First-principles data

We ran optB88-vdW//rev-vdW-DF2 on NH3 adsorbed on Si-terminated TaSi2(10-12) precovered with 7.9 N per nm² (1.53 nm² cell) (remark: the same calculation in rev-vdW-DF2 missed its lab check on clean surfaces; the surface itself rearranges; the search may have missed a lower arrangement of the layer; may include a further rebuilding of the surface) and found that its E_ads (negative if bound) is -1.48 eV and its ΔΔE_ads vs. clean surface (positive = weaker binding) is -0.60 eV.
When Ge on Y's site next to Hf on Y's site in cubic Y2O3 (Ia-3) (charge -1, spin 1/2, on the Y site with 6 O at a mean 2.28 Å and the Y site with 6 O at a mean 2.28 Å, about C1 symmetry, nucleus: Y with 6 O at 2.27 to 2.33 Å, 3.3 Å from the atom with the most spin) is calculated with DD-PBE0 on HSE06 geometries (remark: the isotropic part lacks core polarization), the isotropic hyperfine constant a of yttrium-89 is -0.81 MHz and the A_dip(⁸⁹Y) (A∥ = A_iso + 2A_dip) is -0.81 MHz.
We ran HSE06 on r2SCAN geometries on a Zn atom (bonded to 4 O; 3.99 Å from the defect) at an O vacancy (charge 0; the missing O was bonded to 2 In and 1 Zn; nearest metals In at 2.0 Å, In at 2.1 Å, Zn at 2.6 Å, Zn at 2.8 Å and Zn at 3.4 Å) in a-In-Zn-O (cation ratio In:Zn = 1:3) (remark: such values missed their lab check; a learned potential made the glass; it may ionize in a larger cell) and found that its nuclear quadrupole coupling constant C_Q of ⁶⁷Zn is 20.5 MHz.
We ran HISS on Sc_Al near the a-Al2O3/a-InGaZnO4 interface (0.5 Å into the amorphous Al2O3 from interface 2, at a site bonded to 4 O, Fermi level at the VBM of amorphous InGaZnO4, against hcp Sc and fcc Al) (remark: one site in one model; a hybrid's energy for a metal is a doubtful reference; not checked against measurements) and found that its formation energy, charge state 0 is -0.43 eV.
When an interfacial Ge dangling bond (Si₂Ge back-bonds) at SiO2 on unstrained Si0.5Ge0.5(001) (0.9 Å into the Si0.5Ge0.5 from interface 1, total charge 0, reaction: Ge• + H2S → Ge-SH + H) is calculated with LC-ωPBE (remark: one path at one site in one model; the released atom ends up bonded, not free; r2SCAN's zero-point terms may not suit the hybrids; not checked against measurements), the transition-state energy relative to the isolated neutral dangling bond and gas-phase H2S is 1.56 eV.
We ran rev-vdW-DF2 on an ordered monolayer of the carboxylic acid C7H6O2 (R-COOH → RCOO* + ½ H2, R = phenyl) on bare RuAl(110) surface (3.19 molecules per nm², 2 per cell) (remark: not checked against measurements; r2SCAN+rVV10's magnetism here may be an artefact) and found that its work function Φ of the uncoated substrate is 4.95 eV.
We ran RPBE on r2SCAN geometries on substitutional Rh on the Zr site in amorphous Zr41Si11N48 (mean over sites) (remark: not checked against measurements; a learned potential made the glass; some hops don't start from their lowest state; only 2 sites gave a value; sites were chosen for an easy hop of the host's atom) and found that its attractive interaction energy with a neighbouring Zr vacancy (negative if repulsive) is -0.97 eV and its vacancy-assisted diffusion activation energy measured from the Zr self-diffusion value (difference of migration barriers, less the binding to the vacancy) is 0.01 eV.
We ran ωB97M-V//r2SCAN+rVV10 on HBr on the AlN(0001) surface with 3/4 ML OH and 1/4 ML H2O on the top Al atoms (coverage 1.00 per nm², intact) (remark: not checked against measurements; the slab has an unscreened polarization field; the surface is metastable, as it has a lower form; at best metastable, as a reacted form is lower in r2SCAN+rVV10) and found that its adsorption energy E_ads (negative = exothermic) is -0.19 eV.
When a nitrogen-for-oxygen substitution (NO) in anatase (TiO2) (net spin 0 μB at charge +5 and 1 μB at charge +4) is calculated with DFT-r2SCAN (remark: it has rearranged away from the named sites; one charge is never the lowest (negative U); from an extrapolated curve; such barriers missed their lab check, and real ones can be far lower), the ΔEb for electron capture, q = +5 (classical, from potential energy curves along the configuration coordinate) is 0.00 eV and the Marcus-theory energy barrier to electron capture, initial charge +5 is 0.00 eV.
We ran DFT-r2SCAN on an O atom (bonded to 3 Ga; 2.49 Å from the defect) at interstitial H (charge -1; as H on metal; nearest metals Ga at 1.7 Å, In at 1.9 Å, Ga at 2.9 Å, Ga at 3.0 Å and In at 3.5 Å) in a-In-Ga-O (cation ratio In:Ga = 1:1) (remark: not checked against measurements; a learned potential made the glass; usually not the lowest form at this charge; without the cell's charged background, about 0.2 eV higher per unit of positive charge; with the core hole its sign may differ) and found that its initial-state ΔBE(O 1s) vs. the O mean in the defect-free film is -0.17 eV and its initial-state chemical shift of the O 1s XPS binding energy from the same atom's defect-free value is -0.28 eV.
When the bound Ar–vacancy pair, with the vacancy on the O site, in IrO2 (P4_2/mnm) is calculated with r2SCAN+rVV10 on rescaled r2SCAN geometries (remark: not checked against measurements), the log10 of the vacancy-to-host-atom ratio at which half of the argon is trapped at 100 °C is -57.4, the log10 of the vacancy-to-host-atom ratio at which half of the argon is trapped at 400 °C is -32.2 and the log10 of the vacancy-to-host-atom ratio at which half of the argon is trapped at 800 °C is -20.5.
When an aluminum-for-boron substitution next to a boron-on-nitrogen antisite defect (AlB–BN) in hexagonal BN (at the measured lattice, charge 0, atom: N with 2 B at 1.42 to 1.43 Å and 1 Al at 1.80 Å, 1.8 Å from the defect) is calculated with PBEsol ΔSCF on r2SCAN geometries (remark: such values missed their lab check), the N 1s binding energy shift with respect to the pristine bulk is -1.09 eV.
We ran DFT-r2SCAN on an O atom (bonded to 4 Ga; 3.96 Å from the defect) at interstitial H (charge +1; as a hydroxyl; nearest metals Ga at 2.3 Å, Ga at 2.5 Å, Ga at 2.6 Å, Ga at 2.7 Å and Ga at 2.9 Å) in amorphous In-Ga oxide (In:Ga = 1:5) (remark: such values missed their lab check; a learned potential made the glass) and found that its oxygen-17 quadrupolar coupling C_Q is -2.32 MHz and its asymmetry parameter η of the electric field gradient tensor is 0.83.
We ran r2SCAN+rVV10 on a tin-for-sulfur substitution (SnS) in rock-salt PbS (remark: this charge state isn't settled) and found that its distance between Sn and its nearest neighbor Pb in the 0 charge state is 3.01 Å and its tin displacement from the lattice site in the 0 charge state is 0.00 Å.
We ran DFT-HSE06 on a near-interface O_i at the GaN(0001)/HfO2 interface (5.4 Å into the GaN from interface 2, the N face, (000-1), of GaN against HfO2, bonded to 4 Ga at charge +2, bonded to 2 Ga + 1 N at charge 0) (remark: one site in one model; the defect moves or rebonds away from this site; this method missed its lab check) and found that its one third of the trace of the 14N hyperfine tensor A, atom with the most spin, charge state +1 is 17.5 MHz.
When the recoil ejection of Al(OH) from the surface of rearranged form of amorphous Al2O3 with OH (kick along the outward normal to the group Al(OH) as a whole, which has 3 Al-O bonds to the surface and whose Al lies 1.63 Å below the highest atom, 1.11 nm² cell at 0 K, one trajectory after a recoil of 17.14 eV, the departing fragment being the kicked atoms with any ligands that hung on them, less any that have broken away) is calculated with r2SCAN molecular dynamics (remark: a learned potential made the glass), the height of the departing fragment above its starting position at 83.8 fs is 3.51 Å.
When a tungsten-for-hafnium substitution next to a missing hafnium atom (WHf–VHf) in monoclinic HfO2 (P2_1/c) (net spin 1 μB at charge -1 and 0 μB at charge -2) is calculated with DFT-HSE06 (remark: one charge is never the lowest (negative U); the host also self-traps holes; from an extrapolated curve; such barriers missed their lab check, and real ones can be far lower), the classical h⁺ capture barrier (CCD curve crossing, q_initial = -2) is 0.00 eV and the nonradiative hole capture barrier in the Marcus approximation, charge state -2 before capture is 0.00 eV.
When a gold-for-scandium substitution (AuSc) in ScAl7N8 (Cm) (an ordered alloy) is calculated with DFT-r2SCAN (remark: the spin is unsure), the unpaired-electron count n_unp at a net charge of +2 is 2, the unpaired-electron count n_unp at a net charge of +1 is 3, the unpaired-electron count n_unp at a net charge of 0 is 2, the unpaired-electron count n_unp at a net charge of -1 is 1, the unpaired-electron count n_unp at a net charge of -2 is 0.0 and the μ_Au in the PAW sphere at defect charge state q = +2 is 0.46 μ_B.
When Si–N bond cleavage in Si(NH2)F2-NHSiH3 (a silicon nitride cluster model) by OH⁻ with N(CH3)4⁺ in aqueous solution (3 further explicit waters, etchant at 1 mol/L, its parts already together, associative path) is calculated with ωB97M-V/SMD//B3LYP-D4 (remark: this method missed its lab check; the vibrations don't confirm a saddle), the Gibbs energy of activation for TS1 measured from the separated reactants (Si-O formation and H transfer, 25 °C) is 36.7 kJ/mol.
We ran optB86b-vdW on r2SCAN geometries on a zinc-for-nitrogen substitution (ZnN) in Ta4N3 (I4/mmm) (vacancy-ordered rock-salt structure, the lowest of the inequivalent sites) (remark: not checked against measurements) and found that its dissolution energy of Zn with bulk Zn and N2 as reference states is 6.48 eV.
When Rh on C's site in C (Fd-3m) (charge 0, spin 1/2, about C3v symmetry, nucleus: Rh with 12 C at 1.83 to 2.57 Å, part of the defect, 1.83 Å from the atom with the most spin) is calculated with r2SCAN on HSE06 geometries (remark: transition-metal guests' couplings missed their lab check; the orbital term is left out, and may be large), the Fermi contact hyperfine coupling of ¹⁰³Rh is -4.92 MHz and the anisotropic ¹⁰³Rh hyperfine constant b (A∥ = a + 2b) is -34.0 MHz.
When the post-reaction complex of the ligand exchange Ti(CH3)3I + Al(CH3)3 → Ti(CH3)4 + Al(CH3)2I in the gas phase (singlet) is calculated with PW6B95-D3(BJ)//ωB97X-D3(BJ) (remark: not checked against measurements), the H(298 K) − ΣH(free reactants, 298 K) is -39.9 kJ/mol.
When a Si vacancy with added 4 H near the interface of Si2N2O on Si(001) (3.5 Å into the Si from interface 1) is calculated with DFT-HSE06 (remark: one site in one model; a broken-symmetry spin state; not checked against measurements), the defect passivation energy with chemical potentials set by H2 molecules (Fermi energy at Si midgap, negative if exothermic) is -3.89 eV.
When the reaction AlH3(N(CH3)3)* → AlH3* + N(CH3)3* on Al/Ir-terminated IrAl(110) precovered with 6.8 Cl per nm² (1.02 nm² cell) is calculated with r2SCAN+rVV10//rev-vdW-DF2 (remark: the same calculation in rev-vdW-DF2 missed its lab check on clean surfaces' barriers; it may split as it lands), the energy barrier for the surface reaction from the adsorbed initial state is 1.08 eV.